First-principles data

According to PBE0-D3(BJ)/SMD//B3LYP-D4, the aqueous hydrolysis of the silicon model compound SiH2(SiH3)-SiH3 at the Si-Si bond (3 additional explicit water molecules, pure water, direct pathway without an adduct) (remark: this method missed its lab check) has a Gibbs energy of the reactant complex relative to the separated reactants (25 °C) of 18.5 kJ/mol, a Gibbs energy of the transition state relative to the separated reactants (Si-O forms, Si-Si breaks and 4 H transfers, 25 °C) of 128.6 kJ/mol and a Gibbs energy of the product complex relative to the separated reactants (25 °C) of -26.1 kJ/mol.
According to ωB97M-V/SMD//B3LYP-D4, the Si wet-etch reaction in which two HF molecules cleave the Si-Si bond of the model cluster SiH(SiH3)2-SiH3 in water (3 additional explicit water molecules, 1 M preassociated etchant, associative pathway) (remark: this method missed its lab check) has a Gibbs energy of the reactant complex relative to the separated reactants (25 °C) of 31.1 kJ/mol, a Gibbs energy of the first transition state relative to the separated reactants (Si-F forms and 2 H transfers, 25 °C) of 118.2 kJ/mol, a Gibbs energy of the intermediate relative to the separated reactants (adduct, 25 °C) of 106.0 kJ/mol, a Gibbs energy of the second transition state relative to the separated reactants (Si-Si breaks and H transfer, 25 °C) of 133.0 kJ/mol and a Gibbs energy of the product complex relative to the separated reactants (25 °C) of -38.8 kJ/mol.
At the LC-ωPBE-D3(BJ)/SMD//B3LYP-D4 level, the cleavage by aqueous HF2⁻ of the Si–N bond in the hydrogen-rich nitride or polysilazane cluster model SiH(NH2)2-NHSiH3 (explicit solvation by 3 further H2O, 1 mol dm⁻³ etchant, by an associative mechanism) (remark: this method missed its lab check) shows a Gibbs energy of the reactant complex relative to the separated reactants (25 °C) of 22.0 kJ/mol, a Gibbs energy of the first transition state relative to the separated reactants (Si-F forms, 25 °C) of 34.2 kJ/mol, a Gibbs energy of the first intermediate relative to the separated reactants (adduct, 25 °C) of -34.9 kJ/mol, a Gibbs energy of the second transition state relative to the separated reactants (Si-F forms, 25 °C) of 34.5 kJ/mol, a Gibbs energy of the second intermediate relative to the separated reactants (adduct, 25 °C) of 9.6 kJ/mol and a Gibbs energy of the third transition state relative to the separated reactants (H transfer, 25 °C) of 23.6 kJ/mol.
At the ωB97M-V/SMD//B3LYP-D4 level, the aqueous reaction Si(NH2)F2-N(SiH3)2 + HF + H3O⁺ (Si–N cleavage, silicon nitride cluster model) (3 additional explicit water molecules, 1 M preassociated etchant, associative pathway) (remark: this method missed its lab check) shows a Gibbs energy of the reactant complex relative to the separated reactants (25 °C) of 17.3 kJ/mol, a Gibbs energy of the first transition state relative to the separated reactants (Si-F forms and H transfer, 25 °C) of 18.4 kJ/mol, a Gibbs energy of the first intermediate relative to the separated reactants (adduct, 25 °C) of -38.2 kJ/mol, a Gibbs energy of the second transition state relative to the separated reactants (Si-O forms, 25 °C) of -21.2 kJ/mol, a Gibbs energy of the second intermediate relative to the separated reactants (adduct, 25 °C) of -38.6 kJ/mol and a Gibbs energy of the third transition state relative to the separated reactants (H transfer, 25 °C) of -24.1 kJ/mol.
At the r²SCAN-D4/SMD//B3LYP-D4 level, the neutral hydrolysis of the Si–O bond of the borosilicate glass model cluster SiF3–OB(OH)2 in water (microsolvated by 3 additional waters, in pure water, associative channel) (remark: this method missed its lab check) shows a Gibbs energy of the reactant complex relative to the separated reactants (25 °C) of 7.0 kJ/mol, a Gibbs energy of the first transition state relative to the separated reactants (Si-O forms, 25 °C) of 26.9 kJ/mol, a Gibbs energy of the first intermediate relative to the separated reactants (adduct, 25 °C) of 2.8 kJ/mol, a Gibbs energy of the second intermediate relative to the separated reactants (adduct, 25 °C) of -4.9 kJ/mol, a Gibbs energy of the third transition state relative to the separated reactants (H transfer, 25 °C) of 9.6 kJ/mol and a Gibbs energy of the third intermediate relative to the separated reactants (adduct, 25 °C) of 12.5 kJ/mol.
According to LC-ωPBE-D3(BJ)/SMD//B3LYP-D4, the aqueous Si(OH)F2-OSiH3 + F⁻ reaction (Si–O cleavage, SiO2 cluster model) (1 further explicit water, etchant at 1 mol/L, associative path) (remark: this method missed its lab check; with so few waters the separated reactants lie too high, so the etchant seems too reactive) has a Gibbs energy of the reactant complex relative to the separated reactants (25 °C) of -20.2 kJ/mol, a Gibbs energy of the first transition state relative to the separated reactants (Si-F forms, 25 °C) of -1.7 kJ/mol, a Gibbs energy of the intermediate relative to the separated reactants (adduct, 25 °C) of -48.6 kJ/mol, a Gibbs energy of the second transition state relative to the separated reactants (Si-O breaks and H transfer, 25 °C) of 35.9 kJ/mol and a Gibbs energy of the product complex relative to the separated reactants (25 °C) of -39.0 kJ/mol.
At the r²SCAN-D4/SMD//B3LYP-D4 level, Al–N bond cleavage in Al(OH)2(H2O)-NHAl(OH)2(H2O) (a cluster model of AlN) by HBr in aqueous solution (direct reaction with 1 M pre-associated etchant without forming an adduct, 3 extra explicit solvent waters) (remark: this method missed its lab check; includes the metal's uptake of water; the metal may hold too few waters; forms with a further bridge, which can be much lower, were left out) shows a Gibbs energy of the reactant complex relative to the separated reactants (25 °C) of -37.3 kJ/mol, a Gibbs energy of the transition state relative to the separated reactants (Al-Br forms and Al-N breaks, 25 °C) of 31.9 kJ/mol and a Gibbs energy of the product complex relative to the separated reactants (25 °C) of -56.5 kJ/mol.
At the r²SCAN-D4/SMD//B3LYP-D4 level, the aqueous cleavage of the W-O bond of WO2(OH)-OWO2OH (a cluster model of WO3) by HF with H3O⁺ (3 further explicit waters, etchant at 1 mol/L, its parts already together, a path on which the metal first binds the new group) (remark: this method missed its lab check; includes the metal's uptake of water; the metal may hold too few waters; forms with a further bridge, which can be much lower, were left out) shows a Gibbs energy of the reactant complex relative to the separated reactants (25 °C) of 7.1 kJ/mol, a Gibbs energy of the first transition state relative to the separated reactants (W-F forms and H transfer, 25 °C) of 17.6 kJ/mol, a Gibbs energy of the first intermediate relative to the separated reactants (with the bond whole and a new group other than water on the metal, 25 °C) of -50.1 kJ/mol, a Gibbs energy of the second transition state relative to the separated reactants (H transfer, 25 °C) of -35.4 kJ/mol, a Gibbs energy of the second intermediate relative to the separated reactants (with the bond whole and a new group other than water on the metal, 25 °C) of -30.5 kJ/mol and a Gibbs energy of the third transition state relative to the separated reactants (W-O breaks, 25 °C) of 2.8 kJ/mol.
According to ωB97M-V/C-PCM//B3LYP-D4, the aqueous oxidation of the In-P bond of InCl2(H2O)-PH2 (a cluster model of InP) by H2O2 (3 further explicit waters, etchant at 1 mol/L, multistep oxidation) (remark: this method missed its lab check; includes the metal's uptake of water; the metal may hold too few waters) has a Gibbs energy of the reactant complex relative to the separated reactants (25 °C) of 14.2 kJ/mol, a Gibbs energy of the first transition state relative to the separated reactants (H transfer, 25 °C) of 82.5 kJ/mol, a Gibbs energy of the first intermediate relative to the separated reactants (with the bond whole and no new group other than water on the metal, 25 °C) of 19.5 kJ/mol, a Gibbs energy of the second transition state relative to the separated reactants (In-O forms and H transfer, 25 °C) of 81.7 kJ/mol, a Gibbs energy of the second intermediate relative to the separated reactants (with the bond whole and a new group other than water on the metal, 25 °C) of 12.9 kJ/mol and a Gibbs energy of the product complex relative to the separated reactants (25 °C) of -345.0 kJ/mol.
According to r²SCAN-D4/SMD//B3LYP-D4, F⁻-induced Si–N bond scission in Si(NHSiH3)2(NH2)-NH2 (a cluster representing silicon nitride) in water (explicit solvation by 3 further H2O, 1 mol dm⁻³ etchant, by an associative mechanism) (remark: this method missed its lab check) has a Gibbs energy of the reactant complex relative to the separated reactants (25 °C) of 19.6 kJ/mol, a Gibbs energy of the first transition state relative to the separated reactants (Si-F forms, 25 °C) of 50.2 kJ/mol, a Gibbs energy of the first intermediate relative to the separated reactants (adduct, 25 °C) of 35.4 kJ/mol, a Gibbs energy of the second intermediate relative to the separated reactants (adduct, 25 °C) of 20.9 kJ/mol, a Gibbs energy of the third transition state relative to the separated reactants (Si-N breaks, 25 °C) of 51.2 kJ/mol and a Gibbs energy of the product complex relative to the separated reactants (25 °C) of -11.0 kJ/mol.
According to LC-ωPBE-D3(BJ)/SMD//B3LYP-D4, Si-Si bond cleavage in Si(OH)3-SiH2OH (a cluster model of silicon) by HF in aqueous solution (explicit solvation by 3 further H2O, 1 mol dm⁻³ etchant, by an associative mechanism) (remark: this method missed its lab check) has a Gibbs energy of the reactant complex relative to the separated reactants (25 °C) of 17.5 kJ/mol, a Gibbs energy of the first transition state relative to the separated reactants (Si-F forms and H transfer, 25 °C) of 55.2 kJ/mol, a Gibbs energy of the first intermediate relative to the separated reactants (adduct, 25 °C) of 34.0 kJ/mol, a Gibbs energy of the second transition state relative to the separated reactants (Si-Si breaks, 25 °C) of 98.5 kJ/mol, a Gibbs energy of the second intermediate relative to the separated reactants (with the bond broken and a new group on the center, 25 °C) of 64.7 kJ/mol and a Gibbs energy of the third transition state relative to the separated reactants (2 H transfers, 25 °C) of 74.1 kJ/mol.
At the r²SCAN-D4/SMD//B3LYP-D4 level, aqueous-phase silicon–nitrogen bond hydrolysis assisted by H2SO4 in silicon nitride modeled as the SiF3-N(SiH3)2 cluster (3 additional explicit water molecules, 1 M preassociated etchant, associative pathway) (remark: this method missed its lab check) shows a Gibbs energy of the reactant complex relative to the separated reactants (25 °C) of 24.9 kJ/mol, a Gibbs energy of the first transition state relative to the separated reactants (Si-O forms and H transfer, 25 °C) of 42.3 kJ/mol, a Gibbs energy of the first intermediate relative to the separated reactants (adduct, 25 °C) of 32.3 kJ/mol, a Gibbs energy of the second transition state relative to the separated reactants (H transfer, 25 °C) of 38.3 kJ/mol, a Gibbs energy of the second intermediate relative to the separated reactants (adduct, 25 °C) of 20.8 kJ/mol and a Gibbs energy of the third transition state relative to the separated reactants (Si-O forms, 25 °C) of 45.1 kJ/mol.